Simulation summary

Cs2Fe4Se3S [Amm2] by GGA-PBEsol -> bulk modulus 62 GPa